{"compound": "Cs₂CuI₂Cl₄", "space_group": "I4/mmm, #139", "method": "r2SCAN+rVV10", "site moments (Cu) [μB]": 0.52, "site moments (Cl) [μB]": 0.10}
{"compound": "BaAgHgF₆", "space_group": "P1, #1", "method": "r²SCAN", "site moments (Ag) [μB]": 0.56}